{"formula": "monoclinic HgCs2Se2", "sg": "C2/m, monoclinic", "xc": "DFT-PBEsol", "enthalpy of formation [eV atom⁻¹]": -0.9}
{"formula": "KAsN2", "sg": "Fd-3m", "xc": "DFT (LDA)", "enthalpy of formation [eV atom⁻¹]": 0.2}
{"formula": "orthorhombic ReV", "sg": "Imma, orthorhombic", "xc": "DFT-HSE06", "enthalpy of formation [eV atom⁻¹]": -0.5}
{"formula": "tetragonal ScYSi", "sg": "I4/mmm, tetragonal", "xc": "DFT-PBEsol", "enthalpy of formation [eV atom⁻¹]": -0.7}